{"compound": "trigonal SrCa₂S₃", "space_group": "No. 164", "method": "r2SCAN meta-GGA", "shear modulus G [GPa]": 39.8, "tensile modulus [GPa]": 97.1, "Poisson's ratio": 0.22, "density ρ [g/cm^3]": 2.98, "bulk modulus B [GPa]": 58.0, "universal anisotropy index A^U": 0.29}
{"compound": "cubic YbB₆", "space_group": "No. 221", "method": "r2SCAN meta-GGA", "shear modulus G [GPa]": 89.7, "tensile modulus [GPa]": 227, "Poisson's ratio": 0.26, "density ρ [g/cm^3]": 5.69, "bulk modulus B [GPa]": 161, "universal anisotropy index A^U": 4.3, "measured": "density = 5.56 g/cm³ (cubic, CsCl type), bulk modulus = 166 GPa (single crystal, 200 K, ultrasonic)"}
{"compound": "ternary skutterudite Rh₂Ge₃Se₃", "space_group": "No. 148", "method": "r2SCAN meta-GGA", "shear modulus G [GPa]": 68.1, "tensile modulus [GPa]": 169, "Poisson's ratio": 0.24, "density ρ [g/cm^3]": 6.92, "bulk modulus B [GPa]": 110, "universal anisotropy index A^U": 0.05, "measured": "RhGe1.5Se1.5 (alloy, skutterudite-type, ordered anions, R-3): density = 7.03 g/cm³ (298 K, X-ray density)"}
{"compound": "tetragonal NiRh₄Pt₄", "space_group": "No. 139", "method": "r2SCAN meta-GGA", "shear modulus G [GPa]": 113, "tensile modulus [GPa]": 296, "Poisson's ratio": 0.30, "density ρ [g/cm^3]": 16.2, "bulk modulus B [GPa]": 251, "universal anisotropy index A^U": 0.28}
{"compound": "ZnSiTeO6", "space_group": "P-31c", "method": "r2SCAN meta-GGA", "shear modulus G [GPa]": 77.1, "tensile modulus [GPa]": 200, "Poisson's ratio": 0.30, "density ρ [g/cm^3]": 5.72, "bulk modulus B [GPa]": 153, "universal anisotropy index A^U": 1.3}
{"compound": "Nd2MgCu2", "space_group": "P4/mbm", "method": "r2SCAN meta-GGA", "shear modulus G [GPa]": 17.2, "tensile modulus [GPa]": 47.0, "Poisson's ratio": 0.37, "density ρ [g/cm^3]": 6.28, "bulk modulus B [GPa]": 58.7, "universal anisotropy index A^U": 0.63}
{"compound": "RbK2Ag3Bi2", "space_group": "R-3m", "method": "r2SCAN+rVV10", "shear modulus G [GPa]": 12.3, "tensile modulus [GPa]": 31.1, "Poisson's ratio": 0.27, "density ρ [g/cm^3]": 5.92, "bulk modulus B [GPa]": 22.1, "universal anisotropy index A^U": 0.66}
{"compound": "tetragonal Rh₃Pt₅", "space_group": "No. 123", "method": "r2SCAN meta-GGA", "shear modulus G [GPa]": 101, "tensile modulus [GPa]": 268, "Poisson's ratio": 0.33, "density ρ [g/cm^3]": 18, "bulk modulus B [GPa]": 256, "universal anisotropy index A^U": 0.27}
{"compound": "orthorhombic RbNbB₂O₆", "space_group": "No. 31", "method": "r2SCAN meta-GGA", "shear modulus G [GPa]": 26.8, "tensile modulus [GPa]": 67.9, "Poisson's ratio": 0.27, "density ρ [g/cm^3]": 3.49, "bulk modulus B [GPa]": 47.0, "universal anisotropy index A^U": 3.8}
{"compound": "monoclinic SbO(PO₄)", "space_group": "No. 15", "method": "r2SCAN meta-GGA", "shear modulus G [GPa]": 52.0, "tensile modulus [GPa]": 133, "Poisson's ratio": 0.28, "density ρ [g/cm^3]": 4.43, "bulk modulus B [GPa]": 98.1, "universal anisotropy index A^U": 2.0}
{"compound": "cubic SrSi₂₃", "space_group": "No. 223", "method": "r2SCAN meta-GGA", "shear modulus G [GPa]": 54.1, "tensile modulus [GPa]": 133, "Poisson's ratio": 0.23, "density ρ [g/cm^3]": 2.29, "bulk modulus B [GPa]": 83.0, "universal anisotropy index A^U": 0.07}
{"compound": "trigonal CaZn₂Sb₂", "space_group": "No. 164", "method": "r2SCAN+rVV10", "shear modulus G [GPa]": 18.6, "tensile modulus [GPa]": 50.0, "Poisson's ratio": 0.34, "density ρ [g/cm^3]": 5.48, "bulk modulus B [GPa]": 52.1, "universal anisotropy index A^U": 3.9}